r²SCAN predicts that Nd2Fe15Co2 (R-3m) has a formation enthalpy of 0.05 eV atom⁻¹.
r2SCAN+rVV10 gives yttrium monotelluride (YTe) (P6_3/mmc) a formation enthalpy of -1.56 eV atom⁻¹.
r2SCAN+rVV10 predicts that Sc2GeTe4 (C2/m) has a formation enthalpy of -1.00 eV atom⁻¹.
r2SCAN+rVV10 predicts that Ca16Mg7FeBi16 (P1) has a formation enthalpy of -0.85 eV atom⁻¹.
r²SCAN predicts that low-pressure magnesium boron nitride has a formation enthalpy of -1.05 eV atom⁻¹.
r2SCAN+U gives Ba7YbW16O48 (Cm) a formation enthalpy of -2.45 eV atom⁻¹.
r2SCANh predicts that Ca7CdTi16O40 (Fmm2) has a formation enthalpy of -3.34 eV atom⁻¹.
r²SCAN predicts that Bi5S7 (C2/m) has a formation enthalpy of -0.35 eV atom⁻¹.
r2SCAN+rVV10 predicts that In2GeS (I-42d) has a formation enthalpy of -0.33 eV atom⁻¹.
r²SCAN gives YSb3Te6 (P2_1/m) a formation enthalpy of -0.49 eV atom⁻¹.
r²SCAN predicts that InGa3O6 (Cm) has a formation enthalpy of -1.93 eV atom⁻¹.
HSE06 predicts that InAl7Ge8O28 (P1) has a formation enthalpy of -2.26 eV atom⁻¹.
r²SCAN predicts that Li3Mn4Fe2O12 (P-1) has a formation enthalpy of -2.04 eV atom⁻¹.
r2SCAN+rVV10 gives magnesium indium oxide (MgIn2O4) (P4_122) a formation enthalpy of -2.21 eV atom⁻¹.
vdW-DF-cx gives SbSiTe3 (R-3) a formation enthalpy of -0.09 eV atom⁻¹.
r2SCANh predicts that Mg18Hg17InS36 (C2) has a formation enthalpy of -0.95 eV atom⁻¹.